Crystal  Space group  Theory  Remark  Result
Rb3NdAc2S6  #12  DFT-HSE06  4f levels left out  calculated smallest direct gap 3.68 eV
Mg5MnO6  #12  DFT-HSE06  -  calculated smallest direct gap 4.26 eV
C10H12N8S2Zn  C2/c  DFT-HSE06  -  calculated smallest direct gap 5.15 eV; calculated band gap with SOC 5.15 eV
Cs2SrPbCl6  #225  r²SCAN+rVV10  -  calculated smallest direct gap 4.73 eV; calculated band gap with SOC 3.95 eV
Li8ThO6  #148  DFT-HSE06  -  calculated smallest direct gap 6.34 eV; calculated band gap with SOC 5.87 eV; calculated SOC-corrected minimum direct gap 6.20 eV
La2AgInSe5  #36  r²SCAN+rVV10  -  calculated smallest direct gap 1.24 eV
Bi2TiO5  #36  GW (G0W0@r²SCAN)  -  calculated smallest direct gap 4.27 eV; spectral weight of the quasiparticle peak at the VBM 0.76; quasiparticle weight at the conduction band minimum 0.80; calculated band gap with SOC 4.06 eV; calculated SOC-corrected minimum direct gap 4.06 eV
LiHC2O2  #2  DFT-HSE06  -  calculated smallest direct gap 4.69 eV; calculated band gap with SOC 4.60 eV
PrHBrCl  R3m  DFT-HSE06  4f levels left out  calculated smallest direct gap 4.95 eV
HgZnS2  #160  DFT-HSE06  -  calculated smallest direct gap 1.39 eV; calculated band gap with SOC 1.38 eV; calculated SOC-corrected minimum direct gap 1.38 eV
La2Sb2O7  #1  DFT-r2SCAN  -  calculated smallest direct gap 2.96 eV; calculated band gap with SOC 2.32 eV
BaBe(PO4)F  #9  DFT-HSE06  -  calculated smallest direct gap 8.35 eV; calculated band gap with SOC 8.11 eV